At the PET-OMAD-S (machine-learned potential) level, Cs2Se (P63/mmc) (at 2 GPa) shows an average volume per atom of 35 Å3/atom. According to HSE06+D3(BJ), B₄PAsSb₂ (Pm) has a computed Eg^dir of 1.202 eV. According to Tersoff (force field), zinc-blende Si₀.₅Ge₀.₅ (F4̄3m) ((001) plane strained biaxially by -0.75%) has an elastic strain energy of 1.158 meV atom⁻¹ and a half-trace of the in-plane stress tensor (compression negative) of -1.171 GPa. According to DFT (PBEsol), Cu₂PbZrSe₄ (Pm) has a ρ_calc of 6.975 g cm⁻³, an average nearest-neighbor distance of 2.485 Å, an a-axis length of 6.259 Å, a lattice constant b of 3.942 Å, a length of lattice vector c of 7.158 Å and a conventional unit-cell parameter β of 91.97 °. According to DFT (PBEsol), HfNb₂VC₄ (R3m) has a ΔEf of -0.7 eV per atom. According to LAK, HfZr₄Ti₃Si₈ (Pm) ((001) plane strained biaxially by +1.5%) has a density of states within about 0.4 eV of the Fermi energy of 0.327 states/eV per atom. At the DFT (PBEsol) level, ordered Sn₀.₅Ge₀.₅S (Cc) (remark: doubtful: it includes the strain energy of another functional's geometry) shows an energy relative to the Pmn21 ordering of -3.625 meV atom⁻¹. At the DFT (PBE) level, TiSiO4 (F-43m) shows an average volume per atom of 21 Å3/atom. According to DFT (PBEsol), TlInZr₂O₆ (Amm2) has a ρ_calc of 4.984 g cm⁻³, an average nearest-neighbor distance of 2.041 Å, an a-axis length of 7.212 Å, a lattice constant b of 6.102 Å, a length of lattice vector c of 9.050 Å and a mean distance d_avg of the 5 nearest atoms from the In site of 2.115 Å. According to DFT (r2SCAN), Cd₃BN₃ (P4/mmm) has an average volume per atom of 13 Å3/atom. According to r2SCAN+D4, InAlAsSb (P3m1) ((101̄0) plane strained biaxially by +1.5%) (remark: without LO-TO splitting) has a highest Γ-point phonon frequency of 338 cm⁻¹. According to HSE06@PBE, ordered Ge₁.₅Si₁.₅N₄ (C2) (uniaxially strained by +2.4% along [001], zero transverse strain) has a computed band gap of 4.5 eV.